Task: estimate the r2SCAN+rVV10 result for GeV3OS4 (space group Amm2).
Answer: enthalpy of formation -1.1 eV per atom

Q: What does r2SCAN+rVV10 give for TiSn3O5 (space group P21/m, #11)?
A: The enthalpy of formation is -2.1 eV per atom.

Q: What does r2SCAN+rVV10 give for Ti2VTeSe4 (space group P-1, #2)?
A: The enthalpy of formation is -1.2 eV per atom.

Q: What does DFT (r2SCAN) give for Zn3MoO6 (space group P-421m)?
A: The enthalpy of formation is -1.8 eV per atom.

Q: What does r2SCAN+rVV10 give for Ta2SbO7 (space group C2/c)?
A: The enthalpy of formation is -2.6 eV per atom.

Q: What does DFT (r2SCAN) give for Nb6Mn6GeSi5 (space group P-62m)?
A: The enthalpy of formation is -0.6 eV per atom.

Task: estimate the r2SCAN+rVV10 result for MoMnSb2 (space group P3m1, #156).
Answer: enthalpy of formation -0.1 eV per atom

Task: estimate the r2SCAN+rVV10 result for TiGeNbTe4 (space group Pm, #6).
Answer: enthalpy of formation -0.5 eV per atom

Q: What does DFT (r2SCAN) give for Co2Pd2Zn3 (space group I4/mmm)?
A: The enthalpy of formation is -0.3 eV per atom.

Task: estimate the r2SCAN+U result for AgCuRhTiO4 (space group C2/m, #12).
Answer: enthalpy of formation -1.6 eV per atom

Task: estimate the r2SCAN+rVV10 result for CsBi2VO6 (space group P21/m, #11).
Answer: enthalpy of formation -1.9 eV per atom

Task: estimate the r2SCAN+rVV10 result for ScMnInBi3 (space group P-3m1).
Answer: enthalpy of formation -0.2 eV per atom

Q: What does DFT (r2SCAN) give for PdGa2O5 (space group P2/m, #10)?
A: The enthalpy of formation is -1.5 eV per atom.

Q: What does DFT (r2SCAN) give for Co3Ni20B6 (space group Fm-3m, #225)?
A: The enthalpy of formation is -0.2 eV per atom.

Experimentally, CuF2 (P21/c) has a formation enthalpy of -542.7 kJ/mol (298 K).
Q: What does DFT (r2SCAN) give for monoclinic CuF2?
A: The enthalpy of formation is -1.8 eV per atom.

Task: estimate the DFT (r2SCAN) result for Cu4ZrO4 (space group P-1, #2).
Answer: enthalpy of formation -1.5 eV per atom

Q: What does DFT (r2SCAN) give for NaLaFe2O6 (space group R32, #155)?
A: The enthalpy of formation is -2.1 eV per atom.

Q: What does DFT (r2SCAN) give for HfNbSi2 (space group Pbam)?
A: The enthalpy of formation is -0.6 eV per atom.

Q: What does r2SCAN+U give for CaLa3Mn2TiNbO12 (space group P1)?
A: The enthalpy of formation is -3.3 eV per atom.

Q: What does DFT (r2SCAN) give for Zr6Si (space group C2/m)?
A: The enthalpy of formation is -0.3 eV per atom.

Task: estimate the DFT (r2SCAN) result for Ca2MnAl3 (space group P63/mmc, #194).
Answer: enthalpy of formation -0.3 eV per atom

Q: What does r2SCAN+rVV10 give for La2Ni2Se5 (space group P4/mmm)?
A: The enthalpy of formation is -1.1 eV per atom.

Q: What does DFT (r2SCAN) give for BaMg2Sn (space group P4/nmm, #129)?
A: The enthalpy of formation is -0.5 eV per atom.

Task: estimate the DFT (r2SCAN) result for Re2C (space group P63mc, #186).
Answer: enthalpy of formation 0.0 eV per atom

Q: What does r2SCAN+rVV10 give for SrSb2 (space group P21/m)?
A: The enthalpy of formation is -0.8 eV per atom.

Q: What does r2SCAN+rVV10 give for CoMn2S3 (space group Cc, #9)?
A: The enthalpy of formation is -0.9 eV per atom.

Task: estimate the DFT (r2SCAN) result for La3MoAs5 (space group P63/m, #176).
Answer: enthalpy of formation -1.2 eV per atom

Q: What does DFT (r2SCAN) give for HoVO4 (space group P21/c, #14)?
A: The enthalpy of formation is -3.2 eV per atom.

Task: estimate the DFT (r2SCAN) result for Pd5Ag2Si3 (space group Cmcm, #63).
Answer: enthalpy of formation -0.4 eV per atom

Task: estimate the DFT (r2SCAN) result for Y5FeNi (space group Cc, #9).
Answer: enthalpy of formation 0.0 eV per atom

Q: What does DFT (r2SCAN) give for Li2MnSiO4(O2) (space group P21/m)?
A: The enthalpy of formation is -2.2 eV per atom.

Task: estimate the hybrid DFT (HSE06) result for Bi2Pa2NpHfO12 (space group Pm, #6).
Answer: enthalpy of formation -3.0 eV per atom